Calculated properties

Crystal & Space group & Functional & Static dielectric constant for point-charge screening \\
\hline
Mg5CdS6 & C2/m & r²SCAN+rVV10 & 15.9 \\
TaMgLaSrO$_{6}$ & P2$_{1}$, No. 4 & DFT (r2SCAN) & 23.0 \\
Rb2CuVS4 & Fddd & DFT (r2SCAN) & 7.2 \\
Nb$_{3}$TeBr$_{3}$Cl$_{4}$ & P3m1, No. 156 & r²SCAN+rVV10 & 7.1 \\
LaB3O6 & C2/c & DFT (r2SCAN) & 8.9 \\
SnCsS$_{3}$ & P$\bar{1}$, No. 2 & DFT (r2SCAN) & 8.3 \\
Sn$_{2}$BeMgAs$_{4}$ & I$\bar{4}$, No. 82 & r²SCAN+rVV10 & 13.1 \\
BaS$_{3}$ & P$\bar{4}$2$_{1}$m, No. 113 & r²SCAN+rVV10 & 11.1 \\